* Y4O4S3 in Cm: HSE06 calculated least direct gap 3.53 eV, calculated band gap with spin-orbit coupling 3.42 eV, density 4.59 g/cm³, energy above competing phases 32 meV/atom
* delafossite CuRhO2 in R-3m: r²SCAN bulk modulus 184 GPa